DFT results

formula	system	theory	remark	result
bare (101) surface of anatase TiO2	Cl atom (in Cl2Hf; bonded to Hf) of the adsorbed product of the step HfCl3* → HfCl2* + Cl* (earlier: HfCl4 dissociates at its bond to Cl), coverage 0.86 × 10¹⁴ cm⁻²	r2SCAN ΔSCF on r2SCAN+rVV10 geometries	its lab check passed, but had no case like this; the product may have lower forms	core-level Cl 2p3/2 binding energy (from the vacuum level of the adsorbate-free surface, calibrated to one measured line) 203.92 eV
the aqueous cleavage of the Si-O bond of SiF2-O in the ring SiF2O(SiH2O)3 (a cluster model of SiO2) by OH⁻	3 further explicit waters, etchant at 1 mol/L, associative path	LC-ωPBE-D3(BJ)/SMD//B3LYP-D4	this method missed its lab check	Gibbs energy barrier at 25 °C (largest rise from the reactants or any minimum reached first) 67.7 kJ/mol; log10 of the Eyring rate per bond in s⁻¹ (25 °C, 1 mol/L of etchant) 0.9
amorphous multicomponent oxide with In, Ga and Zn cations in a mole ratio of 1:2:1	O atom (bonded to 2 In and 1 Ga; 3.03 Å from the defect) at interstitial H (charge +1; as a hydroxyl; nearest metals Ga at 2.5 Å, In at 2.7 Å, Zn at 2.7 Å, In at 2.9 Å and Ga at 2.9 Å)	r²SCAN	not checked against measurements; a learned potential made the glass; without the cell's charged background, about 0.2 eV higher per unit of positive charge; with the core hole its sign may differ	initial-state O 1s binding-energy shift (relative to its element's mean in the defect-free film) -0.05 eV; initial-state O 1s binding-energy shift (relative to the same atom without the defect) 0.07 eV
cyclopentadienyl overlayer on Al3Ta(110) (Al-terminated)	supercell area of 1.4 nm²	RPBE//rev-vdW-DF2	not checked against measurements; a forced packing, past saturation	mean formation energy per adsorbate (5.0 per nm², against CH4(g) and H2(g)) 7.56 eV